TiTaAl<sub>4</sub> in No. 38, (010) face, 7.9 Å thick layer | r2SCAN meta-GGA | density of electronic states g(E) within roughly 0.2 eV on either side of the Fermi level 0.460 states/eV per atom
BaSrPt<sub>2</sub>Sb<sub>6</sub> in No. 5, neutral Pt vacancy defect (VPt) (site 1 of 2), vs. pure elements, 30 atoms/cell | PET-OMAD-S (machine-learned potential) | formation enthalpy 0.87 eV
InGaAl6P6As2 in Cm | DFT (PBEsol) | avg. distance from Ga to its 4 NNs 2.364 angstrom | avg. distance from In to its 4 NNs 2.509 angstrom
SrMgF4 in P4/mmm | DFT (PBEsol) | calculated band gap 5.53 eV
ordered TiGa<sub>0.5</sub>Al<sub>0.5</sub> in No. 47, (110) face, 9.3 Å thick layer | DFT (PBE) | mean NN distance 2.778 angstrom | slab thickness between the outermost nuclei 7.174 angstrom | minimum interatomic distance 2.759 angstrom
Ag<sub>6</sub>InSn in No. 123, neutral Ag vacancy defect (VAg) (site 1 of 2), 32-atom simulation cell | DFT (PBEsol) | density of electronic states g(E) within roughly 0.4 eV on either side of the Fermi level 0.324 states/eV per atom
CoNi<sub>3</sub>Si<sub>8</sub> in No. 221, Bi substituting for Si (BiSi), on 1 of 16 sublattice sites | DFT (PBEsol) (remark: doubtful: it includes the strain energy of another functional's geometry) | ΔE<sub>sub</sub> 3.21 eV
ZrO<sub>2</sub> in No. 137, Ta substituting for Zr (TaZr), on 1 of 8 sublattice sites | TPSS | net spin magnetic moment per cell 0.969 Bohr magnetons | maximum atom-resolved spin moment 0.630 Bohr magnetons
KTlCl2 in P-3m1, (10-10) surface, 15.0 Å film | PBE+D4 (remark: doubtful: it includes the strain energy of another functional's geometry) | E<sub>surf</sub> 0.22 J/m²
GeSb<sub>2</sub>Te<sub>4</sub> in No. 160, two-dimensional (2D) nanosheet, thickness 1 layer | optB88-vdW (remark: doubtful) | ionisation energy 5.43 eV
cubic perovskite SrSnO<sub>3</sub> | DFT (PBEsol) | longitudinal sound velocity v<sub>l</sub> (polycrystalline) 6.717 km/s | speed of sound (shear waves, polycrystal) 3.880 km/s | θ<sub>D</sub> from the mean sound velocity 540.7 K
InGaNAs in P3m1 | r2SCAN meta-GGA | density of electronic states g(E) within roughly 0.2 eV on either side of the Fermi level 0.090 states/eV per atom
Y<sub>2</sub>Si<sub>2</sub>O<sub>7</sub> in No. 11, Ba substituting for Y (BaY), on 1 of 8 sublattice sites | DFT (PBEsol) | net spin magnetic moment per cell 1 Bohr magnetons | maximum atom-resolved spin moment 0.319 Bohr magnetons
CdMgTe2 in P3m1, neutral Te vacancy (next to 3 Cd and 1 Mg), 36-atom cell | DFT (PBEsol) | average outward displacement of the defect's nearest neighbors -0.167 angstrom | displacement d<sub>max</sub> of the most displaced host atom 1.423 angstrom
LiAgTe in F-43m, (110) surface, 4.6 Å film | HSE06@PBE | ionisation energy 4.86 eV
ordered InTe<sub>0.5</sub>Se<sub>0.5</sub> in No. 160 | PET-OMAD-S+D3(BJ) (machine-learned potential) | elastic stiffness coefficient c<sub>44</sub> 12.44 GPa | ν<sub>VRH</sub> 0.297
MgCdZnO3 in P3m1, (11-20) surface, 9.4 Å film | DFT (PBE) | mean NN distance 2.034 angstrom | slab thickness between the outermost nuclei 8.291 angstrom | minimum interatomic distance 1.875 angstrom
rhombohedral Sb in R-3m, neutral B interstitial, 32-atom cell, from the pure elements | PBE+D4 (remark: doubtful: it includes the strain energy of another functional's geometry) | formation enthalpy 2.75 eV
ScGaN2 in P3m1, (11-20) surface, 10.2 Å film | vdW-DF-C09 | CBM depth below vacuum 2.39 eV
TiVO4 in I-4m2, (100) surface, 5.7 Å film | DFT (PBE) | E<sub>surf</sub> 0.49 J/m²
alpha-Ti in P63/mmc, (11-20) surface, 8.8 Å film | WC (remark: doubtful: it includes the strain energy of another functional's geometry) | E<sub>surf</sub> 2.06 J/m² [measured: Ti (P63/mmc): mean surface energy = 1.7 J/m²]
PdNiGeSi in No. 25 | DFT (PBE) | density of electronic states g(E) within roughly 0.2 eV on either side of the Fermi level 0.298 states/eV per atom | mean Fermi speed 6.248 10⁵ m/s
anti-rutile Ti<sub>2</sub>N, (100) face, 5.0 Å thick layer | DFT (PBEsol) | density of electronic states g(E) within roughly 0.2 eV on either side of the Fermi level 1.508 states/eV per atom
NbSiC2, (11-20) film, about 8 Å thick, with Ta for the outermost Nb | DFT (PBEsol) | calculated band gap 0.00 eV
TaSiC<sub>2</sub> in No. 156 | PET-OMat-S (machine-learned potential) (remark: without LO-TO splitting) | highest-frequency Γ mode without LO–TO splitting 702 cm^-1
In<sub>3</sub>PAsSb in No. 8, (010) face, 8.7 Å thick layer | r2SCAN meta-GGA | E<sub>surf</sub> 0.52 J/m²
HfN in No. 194, (10-10) face, 10.8 Å thick layer | DFT (PBEsol) | E<sub>surf</sub> 2.47 J/m²
Cs<sub>2</sub>SiCl<sub>2</sub>F<sub>4</sub> in No. 139 | SevenNet-l3i5 (machine-learned potential) (remark: doubtful: it relaxed to a cell whose proportions differ from the given one's by over 8%) | speed of sound (shear waves, polycrystal) 1.297 km/s | θ<sub>D</sub> from the mean sound velocity 147.5 K
Sn<sub>4</sub>As<sub>3</sub> in No. 166 | PW91 (remark: doubtful: the average over energy may be far from the value at the Fermi level itself, and can even change the other way) | density of electronic states g(E) within roughly 0.4 eV on either side of the Fermi level 0.346 states/eV per atom
HfZrSe<sub>2</sub>Te<sub>2</sub> in No. 10, two-dimensional (2D) nanosheet, 2-layer slab | revPBE | E<sub>vac</sub> − E<sub>F</sub> 4.83 eV
NbWB<sub>4</sub> in No. 187 | DFT (PBE) | density of electronic states g(E) within roughly 0.4 eV on either side of the Fermi level 0.247 states/eV per atom
breithauptite (NiSb) in P63/mmc, neutral Sb vacancy, 48-atom cell | DFT (PBE) | density of electronic states g(E) within roughly 0.4 eV on either side of the Fermi level 0.621 states/eV per atom